Calculated properties

* RbZnTiOF₅ in Imma, orthorhombic: PBE0 magnetic moment per atom 0.00 Bohr magnetons per atom
* CsK₂As (cesium potassium arsenide) in Fm3̄m, cubic: r²SCAN+rVV10 magnetic moment per atom 0.00 Bohr magnetons per atom
* Li2BaY2ZrTe5 in P3m1: DFT (r2SCAN) magnetic moment per atom 0.00 Bohr magnetons per atom
* Zn3AsS2 in Imm2: DFT (r2SCAN) magnetic moment per atom 0.00 Bohr magnetons per atom
* TiCuAl₄ intermetallic in I4/mmm, tetragonal: DFT-PBEsol magnetic moment per atom 0.00 Bohr magnetons per atom
* MgAl2Se4 in R-3m: HSEsol magnetic moment per atom 0.00 Bohr magnetons per atom
* Cs₂HgGe (cesium mercury germanide) in Cmcm, orthorhombic: r²SCAN+rVV10 magnetic moment per atom 0.00 Bohr magnetons per atom
* TlBiO2 in I-4: DFT (r2SCAN) magnetic moment per atom 0.00 Bohr magnetons per atom
* HfSe₃ (hafnium selenide) in P2₁/m, monoclinic: rev-vdW-DF2 magnetic moment per atom 0.00 Bohr magnetons per atom
* β-LiGaO₂: r²SCAN+U magnetic moment per atom 0.00 Bohr magnetons per atom
* BaNd₂MnO₅ (barium neodymium manganese oxide) in I4/mcm, tetragonal: r²SCAN+U (remark: 4f moments left out) magnetic moment per atom 0.00 Bohr magnetons per atom
* Zn3Ta2N3 in R-3m: DFT (r2SCAN) magnetic moment per atom 0.06 Bohr magnetons per atom